{"formula": "[Ce(H₂O)₈]³⁺ + H₂PO₄⁻ ⇌ [Ce(H₂PO₄)(H₂O)₇]²⁺ + H₂O in water", "case": "ligand, in any protonation state: phosphate", "xc": "ωB97M-V/SMD//B3LYP-D4 with 12 explicit outer waters", "remark": "this method missed its lab check; the method's mean absolute error on like measurements is 1.8 log units", "log10 of the association constant at 25 °C": 1.8, "standard Gibbs free energy of reaction at 25 °C [kJ mol⁻¹]": -10.3}
{"formula": "[Fe(H₂O)₆]³⁺(aq) + C₂O₄²⁻(aq) ⇌ [Fe(C₂O₄)(H₂O)₄]⁺(aq) + 2 H₂O", "case": "ligand, in any protonation state: oxalate", "xc": "PBE0-D3(BJ)/SMD//B3LYP-D4 with 12 explicit outer waters", "remark": "the same calculation in ωB97M-V/SMD missed its lab check; the method's mean absolute error on like measurements is 2.2 log units", "log10 of the association constant at 25 °C": 11.2}
{"formula": "the aqueous equilibrium [Cd(H2O)7]²⁺ + C3H2O4²⁻ ⇌ [Cd(C3H2O4)(H2O)6] + H2O", "case": "ligand, in any protonation state: malonate", "xc": "r2SCAN-D4/SMD//B3LYP-D4 with 12 explicit outer waters", "remark": "the same calculation in ωB97M-V/SMD missed its lab check; the method's mean absolute error on like measurements is 1.9 log units", "log10 of the association constant at 25 °C": 2.7}
{"formula": "formation of the neutral aqueous complex [PdCl₂(H₂O)₂] from [PdCl(H₂O)₃]⁺ and Cl⁻ with release of H₂O", "xc": "PBE0-D3(BJ)/SMD//B3LYP-D4 with no outer waters", "remark": "the same calculation in ωB97M-V/SMD missed its lab check; the method's mean absolute error on like measurements is 8.8 log units", "log10 of the association constant at 25 °C": 14.9}
{"formula": "the aqueous equilibrium [Zn(CH2N5)(H2O)5]⁺ + CH2N5⁻ ⇌ [Zn(CH2N5)2(H2O)4] + H2O", "case": "ligand, in any protonation state: 5-aminotetrazolate", "xc": "ωB97M-V/C-PCM//B3LYP-D4 with no outer waters", "remark": "the same calculation in ωB97M-V/SMD missed its lab check", "log10 of the association constant at 25 °C": 6.2}
{"formula": "the aqueous equilibrium [Pb(H2O)6]²⁺ + C2O4²⁻ ⇌ [Pb(C2O4)(H2O)2] + 4 H2O", "case": "ligand, in any protonation state: oxalate", "xc": "r2SCAN-D4/SMD//B3LYP-D4 with no outer waters", "remark": "the same calculation in ωB97M-V/SMD missed its lab check; the method's mean absolute error on like measurements is 8.8 log units", "log10 of the association constant at 25 °C": 15.4}
{"formula": "aqueous-phase ligand exchange [Zn(C₃H₂O₄)(H₂O)₄] + C₃H₂O₄²⁻ → [Zn(C₃H₂O₄)₂(H₂O)]²⁻ + 3 H₂O", "case": "ligand, in any protonation state: malonate", "xc": "DLPNO-CCSD(T)/CBS//B3LYP-D4 plus ωB97M-V/SMD solvation with no outer waters", "remark": "the same calculation in ωB97M-V/SMD missed its lab check; the method's mean absolute error on like measurements is 9.5 log units", "log10 of the association constant at 25 °C": 12.0}
{"formula": "[In(H₂O)₆]³⁺ + C₂H₂N₃⁻ ⇌ [In(C₂H₃N₃)(OH)(H₂O)₄]²⁺ + H₂O in water", "case": "ligand, in any protonation state: 1,2,3-triazole", "xc": "ωB97M-V/SMD//B3LYP-D4 with no outer waters", "remark": "this method missed its lab check; the method's mean absolute error on like measurements is 8.1 log units", "log10 of the association constant at 25 °C": 15.5, "standard Gibbs free energy of reaction at 25 °C [kJ mol⁻¹]": -88.5}
{"formula": "[Cr(H₂O)₆]³⁺ + C₃H₃N₂⁻ ⇌ [Cr(C₃H₄N₂)(OH)(H₂O)₄]²⁺ + H₂O in water", "case": "ligand, in any protonation state: imidazole", "xc": "ωB97M-V/SMD//B3LYP-D4 with 12 explicit outer waters", "remark": "this method missed its lab check; the method's mean absolute error on like measurements is 1.8 log units", "log10 of the association constant at 25 °C": 17.0, "standard Gibbs free energy of reaction at 25 °C [kJ mol⁻¹]": -96.8}
{"formula": "reaction [Cd(H₂O)₇]²⁺ + C₃H₄N₂ ⇌ [Cd(C₃H₄N₂)(H₂O)₅]²⁺ + 2 H₂O in aqueous solution", "case": "ligand, in any protonation state: imidazole", "xc": "r2SCAN-D4/SMD//B3LYP-D4 with no outer waters", "remark": "the same calculation in ωB97M-V/SMD missed its lab check; the method's mean absolute error on like measurements is 8.8 log units", "log10 of the association constant at 25 °C": 4.0}
{"formula": "aqueous-phase conversion of [CoF₅(H₂O)]²⁻ to [CoF₆]³⁻ by uptake of F⁻ and loss of H₂O", "xc": "ωB97M-V/C-PCM//B3LYP-D4 with no outer waters", "remark": "the same calculation in ωB97M-V/SMD missed its lab check; a species may have a lower form", "log10 of the association constant at 25 °C": 3.6}
{"formula": "conversion of [Pt(H₂O)₄]²⁺ to dissolved [Pt(C₂O₄)(H₂O)₂] in water with uptake of one C₂O₄²⁻ and loss of 2 H₂O", "case": "ligand, in any protonation state: oxalate", "xc": "ωB97M-V/SMD//B3LYP-D4 with no outer waters", "remark": "this method missed its lab check; the method's mean absolute error on like measurements is 8.1 log units", "log10 of the association constant at 25 °C": 24.1, "standard Gibbs free energy of reaction at 25 °C [kJ mol⁻¹]": -137.8}
{"formula": "aqueous-phase ligand exchange [Pd(H₂O)₄]²⁺ + C₂H₂N₃⁻ → [Pd(C₂H₃N₃)(OH)(H₂O)₂]⁺ + H₂O", "case": "ligand, in any protonation state: 1,2,4-triazole", "xc": "ωB97M-V/C-PCM//B3LYP-D4 with no outer waters", "remark": "the same calculation in ωB97M-V/SMD missed its lab check", "log10 of the association constant at 25 °C": 30.7}
{"formula": "reaction [RhCl(H₂O)₅]²⁺(aq) + Cl⁻(aq) ⇌ [RhCl₂(H₂O)₄]⁺(aq) + H₂O", "xc": "ωB97M-V/SMD//B3LYP-D4 with 12 explicit outer waters", "remark": "this method missed its lab check; the method's mean absolute error on like measurements is 1.8 log units", "log10 of the association constant at 25 °C": 1.9, "standard Gibbs free energy of reaction at 25 °C [kJ mol⁻¹]": -10.6}
{"formula": "displacement of 2 H₂O from [Cd(H₂O)₇]²⁺(aq) by H₃SiO₄⁻(aq) to form [Cd(H₃SiO₄)(H₂O)₅]⁺(aq)", "case": "ligand, in any protonation state: silicate", "xc": "r2SCAN-D4/SMD//B3LYP-D4 with 12 explicit outer waters", "remark": "the same calculation in ωB97M-V/SMD missed its lab check; the method's mean absolute error on like measurements is 1.9 log units", "log10 of the association constant at 25 °C": 3.0}
{"formula": "the aqueous equilibrium [PbF2(H2O)] + F⁻ ⇌ [PbF3]⁻ + H2O", "xc": "ωB97M-V/SMD//B3LYP-D4 with 12 explicit outer waters", "remark": "this method missed its lab check; the method's mean absolute error on like measurements is 1.8 log units", "log10 of the association constant at 25 °C": 1.2, "standard Gibbs free energy of reaction at 25 °C [kJ mol⁻¹]": -6.7}